## InF3 bulk phase (R-3c), etch reaction InF3(s) + H2O(g) → InF2(OH)(g) + HF(g)
RPBE//r2SCAN+rVV10 results
remark: only r2SCAN+rVV10 has a lab check's verdict
overall ΔE per removed atom: 2.18 eV

## a-ZrF4, reaction Zr* + 4 F* + 4 HBr(g) → Zr vacancy + ZrBr4(g) + 4 HF(g) at a top Zr atom (originally bonded to 6 F), 1.39 nm² surface cell
rev-vdW-DF2//r2SCAN+rVV10 results
remark: r2SCAN+rVV10 missed its lab check on which materials etch; one site of one small amorphous model
overall ΔE per removed atom: 3.24 eV

## 6-coordinate surface site on α-AlF3(01-12), reaction Al* + 3 F* + 2 PMe3(g) → Al vacancy + AlF3(PMe3)2(g) at a top Al atom (originally bonded to 6 F), 1.92 nm² surface cell
r2SCAN+rVV10 results
remark: not checked against measurements
overall ΔE per removed atom: 3.43 eV

## ScF3(100) surface at a six-coordinate site, reaction Sc* + 3 F* + pyridine(g) → Sc vacancy + ScF3(py)(g) (py = pyridine) at a top Sc atom (originally bonded to 6 F), 1.62 nm² surface cell
HSE06-D3(BJ)//r2SCAN+rVV10 results
remark: not checked against measurements; includes a rearrangement of the surface; the vacancy's form may be peculiar to r2SCAN+rVV10
overall ΔE per removed atom: 3.49 eV